First-principles data

With r2SCAN+rVV10//rev-vdW-DF2, we obtain for CH3OH on the (111) surface of molybdenum (remark: the same calculation in rev-vdW-DF2 missed its lab check on binding energies) a harmonic free energy of adsorption at 10 Pa (200 °C) of 0.13 eV, a harmonic free energy of adsorption at 10 Pa (300 °C) of 0.36 eV and a harmonic free energy of adsorption at 10 Pa (400 °C) of 0.58 eV.
With rev-vdW-DF2, we obtain for CH3NCH2 adsorbed on the N/Ti-terminated TiN(100) surface (remark: this method missed its lab check on binding energies) a harmonic free energy of adsorption at 10 Pa (200 °C) of 0.21 eV, a harmonic free energy of adsorption at 10 Pa (300 °C) of 0.46 eV and a harmonic free energy of adsorption at 10 Pa (400 °C) of 0.71 eV.
With r2SCAN+rVV10//rev-vdW-DF2, we obtain for SiI3CH2CHCH2 adsorbed on the Ni/Si-terminated NiSi(111) surface (remark: the same calculation in rev-vdW-DF2 missed its lab check on binding energies) a harmonic free energy of adsorption at 10 Pa (200 °C) of -0.53 eV, a harmonic free energy of adsorption at 10 Pa (300 °C) of -0.20 eV and a harmonic free energy of adsorption at 10 Pa (400 °C) of 0.13 eV.
With rev-vdW-DF2, we obtain for the cyclo-CH(CH3)CH2CH2CH2CH2 adsorption structure on Ir(211) (remark: this method missed its lab check on binding energies) a harmonic free energy of adsorption at 10 Pa (200 °C) of 0.31 eV, a harmonic free energy of adsorption at 10 Pa (300 °C) of 0.57 eV and a harmonic free energy of adsorption at 10 Pa (400 °C) of 0.82 eV.
With RPBE//rev-vdW-DF2, we obtain for Al(CH3)2Cl on the (211) surface of rhodium (remark: the same calculation in rev-vdW-DF2 missed its lab check on binding energies; some starts fell apart, so it may be short-lived) a harmonic free energy of adsorption at 10 Pa (200 °C) of -0.07 eV, a harmonic free energy of adsorption at 10 Pa (300 °C) of 0.19 eV and a harmonic free energy of adsorption at 10 Pa (400 °C) of 0.45 eV.
With RPBE//rev-vdW-DF2, we obtain for SiBr2 adsorbed on Si-terminated Mo5Si3(110) (remark: the same calculation in rev-vdW-DF2 missed its lab check on binding energies) a harmonic free energy of adsorption at 10 Pa (200 °C) of -0.46 eV, a harmonic free energy of adsorption at 10 Pa (300 °C) of -0.20 eV and a harmonic free energy of adsorption at 10 Pa (400 °C) of 0.06 eV.
With rev-vdW-DF2, we obtain for SiH3N(C(CH3)(NCH3))(CH3) adsorbed on Sc/Si-terminated ScSi(010) (axes c < a < b) (remark: this method missed its lab check on binding energies) a harmonic free energy of adsorption at 10 Pa (200 °C) of -0.82 eV, a harmonic free energy of adsorption at 10 Pa (300 °C) of -0.50 eV and a harmonic free energy of adsorption at 10 Pa (400 °C) of -0.17 eV.
Calculations on CH3CH2CH3* on Al-terminated Al3Ti(110) with r2SCAN+rVV10//rev-vdW-DF2 (remark: the same calculation in rev-vdW-DF2 missed its lab check on binding energies) yield a harmonic free energy of adsorption at 10 Pa (200 °C) of 0.79 eV, a harmonic free energy of adsorption at 10 Pa (300 °C) of 1.00 eV and a harmonic free energy of adsorption at 10 Pa (400 °C) of 1.20 eV.
Calculations on SiBr3I(ads) on TiSi(210) (Si-term., b < c < a) with optB88-vdW//rev-vdW-DF2 (remark: the same calculation in rev-vdW-DF2 missed its lab check on binding energies; some starts fell apart, so it may be short-lived) yield a harmonic free energy of adsorption at 10 Pa (200 °C) of 0.27 eV, a harmonic free energy of adsorption at 10 Pa (300 °C) of 0.53 eV and a harmonic free energy of adsorption at 10 Pa (400 °C) of 0.80 eV.
With r2SCAN+rVV10//rev-vdW-DF2, we obtain for W(CH3)6 on the (110) surface of tungsten (remark: the same calculation in rev-vdW-DF2 missed its lab check on binding energies) a harmonic free energy of adsorption at 10 Pa (200 °C) of 0.15 eV, a harmonic free energy of adsorption at 10 Pa (300 °C) of 0.40 eV and a harmonic free energy of adsorption at 10 Pa (400 °C) of 0.65 eV.
With RPBE//rev-vdW-DF2, we obtain for Al(CH3)ClI adsorbed on the Al/Sc-terminated Al3Sc(111) surface (remark: the same calculation in rev-vdW-DF2 missed its lab check on binding energies; some starts fell apart, so it may be short-lived) a harmonic free energy of adsorption at 10 Pa (200 °C) of 0.28 eV, a harmonic free energy of adsorption at 10 Pa (300 °C) of 0.55 eV and a harmonic free energy of adsorption at 10 Pa (400 °C) of 0.81 eV.
With rev-vdW-DF2, we obtain for HI on the (0001) surface of cobalt (remark: this method missed its lab check on binding energies) a harmonic free energy of adsorption at 10 Pa (200 °C) of 0.47 eV, a harmonic free energy of adsorption at 10 Pa (300 °C) of 0.68 eV and a harmonic free energy of adsorption at 10 Pa (400 °C) of 0.90 eV.
Calculations on BH2Cl adsorbed on Ru(0001) with RPBE//rev-vdW-DF2 (remark: the same calculation in rev-vdW-DF2 missed its lab check on binding energies) yield a harmonic free energy of adsorption at 10 Pa (200 °C) of -0.53 eV, a harmonic free energy of adsorption at 10 Pa (300 °C) of -0.26 eV and a harmonic free energy of adsorption at 10 Pa (400 °C) of 0.00 eV.
With rev-vdW-DF2, we obtain for AlH2Cl adsorbed on the Al/Rh-terminated RhAl(110) surface (remark: this method missed its lab check on binding energies) a harmonic free energy of adsorption at 10 Pa (200 °C) of -1.96 eV, a harmonic free energy of adsorption at 10 Pa (300 °C) of -1.72 eV and a harmonic free energy of adsorption at 10 Pa (400 °C) of -1.49 eV.
With optB88-vdW//rev-vdW-DF2, we obtain for RuO4* on Al-terminated RuAl(100) (remark: the same calculation in rev-vdW-DF2 missed its lab check on binding energies; the surface itself rearranges) a harmonic free energy of adsorption at 10 Pa (200 °C) of -6.94 eV, a harmonic free energy of adsorption at 10 Pa (300 °C) of -6.65 eV and a harmonic free energy of adsorption at 10 Pa (400 °C) of -6.37 eV.
Calculations on CH3NH2 adsorbed on the Al/Ni-terminated NiAl(110) surface with optB88-vdW//rev-vdW-DF2 (remark: the same calculation in rev-vdW-DF2 missed its lab check on binding energies) yield a harmonic free energy of adsorption at 10 Pa (200 °C) of 0.14 eV, a harmonic free energy of adsorption at 10 Pa (300 °C) of 0.38 eV and a harmonic free energy of adsorption at 10 Pa (400 °C) of 0.62 eV.
Calculations on SiO surface species on an MoSi2(112) slab (tetragonal, Si-terminated) with r2SCAN+rVV10//rev-vdW-DF2 (remark: the same calculation in rev-vdW-DF2 missed its lab check on binding energies; the surface itself rearranges) yield a harmonic free energy of adsorption at 10 Pa (200 °C) of -1.58 eV, a harmonic free energy of adsorption at 10 Pa (300 °C) of -1.34 eV and a harmonic free energy of adsorption at 10 Pa (400 °C) of -1.09 eV.
With rev-vdW-DF2, we obtain for TiI3/γ-TiAl(110) (Al-terminated) (remark: this method missed its lab check on binding energies) a harmonic free energy of adsorption at 10 Pa (200 °C) of -1.66 eV, a harmonic free energy of adsorption at 10 Pa (300 °C) of -1.38 eV and a harmonic free energy of adsorption at 10 Pa (400 °C) of -1.10 eV.
With r2SCAN+rVV10//rev-vdW-DF2, we obtain for CH4 adsorbed on Si-terminated ZrSi2(021) (axes c < a < b) (remark: the same calculation in rev-vdW-DF2 missed its lab check on binding energies) a harmonic free energy of adsorption at 10 Pa (200 °C) of 0.66 eV, a harmonic free energy of adsorption at 10 Pa (300 °C) of 0.80 eV and a harmonic free energy of adsorption at 10 Pa (400 °C) of 0.95 eV.
Calculations on SiF2 adsorbed on Ru/Si-terminated CsCl-type RuSi(110) with optB88-vdW//rev-vdW-DF2 (remark: the same calculation in rev-vdW-DF2 missed its lab check on binding energies) yield a harmonic free energy of adsorption at 10 Pa (200 °C) of -0.97 eV, a harmonic free energy of adsorption at 10 Pa (300 °C) of -0.71 eV and a harmonic free energy of adsorption at 10 Pa (400 °C) of -0.46 eV.
Calculations on Pt(PF3)4 adsorbate on PtSi(011) with Si termination, indexed with axes b < a < c with optB88-vdW//rev-vdW-DF2 (remark: the same calculation in rev-vdW-DF2 missed its lab check on binding energies) yield a harmonic free energy of adsorption at 10 Pa (200 °C) of 0.62 eV, a harmonic free energy of adsorption at 10 Pa (300 °C) of 0.88 eV and a harmonic free energy of adsorption at 10 Pa (400 °C) of 1.15 eV.
With RPBE//rev-vdW-DF2, we obtain for SiH2I2 on Ni-terminated delta-Ni2Si(100) (axes b < a < c) (remark: the same calculation in rev-vdW-DF2 missed its lab check on binding energies; an adsorbate has partly split; some starts fell apart, so it may be short-lived) a harmonic free energy of adsorption at 10 Pa (200 °C) of 0.00 eV, a harmonic free energy of adsorption at 10 Pa (300 °C) of 0.27 eV and a harmonic free energy of adsorption at 10 Pa (400 °C) of 0.55 eV.
With optB88-vdW//rev-vdW-DF2, we obtain for CH2CHCHCHCCH on Al-terminated θ-CuAl2(001) (remark: the same calculation in rev-vdW-DF2 missed its lab check on binding energies) a harmonic free energy of adsorption at 10 Pa (200 °C) of -1.63 eV, a harmonic free energy of adsorption at 10 Pa (300 °C) of -1.30 eV and a harmonic free energy of adsorption at 10 Pa (400 °C) of -0.98 eV.
With r2SCAN+rVV10//rev-vdW-DF2, we obtain for Ni(PF3)4 adsorbed on Si-terminated NiSi2(111) (remark: the same calculation in rev-vdW-DF2 missed its lab check on binding energies) a harmonic free energy of adsorption at 10 Pa (200 °C) of 0.80 eV, a harmonic free energy of adsorption at 10 Pa (300 °C) of 1.08 eV and a harmonic free energy of adsorption at 10 Pa (400 °C) of 1.35 eV.